DFT results

perovskite-phase NaNbO3, stress-free, space group R3c, pseudocubic axes a ≤ b ≤ c / PBEsol (remark: functionals give different space groups) / lattice parameter along the a axis: 3.909 angstrom / b: 3.910 angstrom / c: 3.910 angstrom / V per formula unit: 59.74 Å3
nonpolar layered hexagonal ZnO in which the layers are held flat and magnesium substitutes for 50% of the cations by filling neighboring basal layers in sequence, stress-free, Zn24Mg24O48 cell / r²SCAN (remark: not checked against measurements) / cell parameter a: 3.464 angstrom / lattice parameter c: 4.287 angstrom
polar orthorhombic HfO2 (Pca2₁) with N on 3.12% of anion sites, charge-compensated by vacancies on 1.56% of O sites, (001) film at +2% biaxial strain, Hf32O61N2 cell / LDA (remark: not checked against measurements) / cell parameter a: 5.282 angstrom / lattice parameter b: 5.079 angstrom / lattice parameter c: 4.953 angstrom
Y-substituted wurtzite AlN (33.3% cation-site substitution), stress-free, one quasi-random Al32Y16N48 cell / PBEsol (remark: not checked against measurements) / cell parameter a: 3.350 angstrom / lattice parameter c: 5.151 angstrom
zb-AlN:Ca,V with Ca on 16.7% and V on 8.33% of cation sites, stress-free, one quasi-random Al36Ca8V4N48 cell / PBEsol (remark: not checked against measurements) / cell parameter a: 4.516 angstrom
polar orthorhombic (Pca21) ZrO2 with Ce on 6.25% of the cation sites, stress-free, one quasi-random Zr30Ce2O64 cell / LDA / cell parameter a: 5.229 angstrom / lattice parameter b: 5.043 angstrom / lattice parameter c: 5.059 angstrom
calcium- and zirconium-codoped wurtzite AlN, with 16.7% and 16.7% of cation sites occupied, respectively, (0001) film at +2% biaxial strain, one quasi-random Al32Ca8Zr8N48 cell / r²SCAN (remark: not checked against measurements) / cell parameter a: 3.376 angstrom / lattice parameter c: 5.052 angstrom
polar orthorhombic HfO2 (space group 29) with cation-site Gd at 6.25% and compensating O vacancies on 1.56% of the O sublattice, (111) film at -1% biaxial strain, one quasi-random Hf30Gd2O63 cell / r²SCAN (remark: not checked against measurements) / cell parameter a: 5.239 angstrom / lattice parameter b: 5.033 angstrom / lattice parameter c: 5.084 angstrom